compound & symmetry & method & calculated bandgap [eV] \\
\hline
Ca4Sr4Ba & I4/mmm & HSE12s & 0.00 \\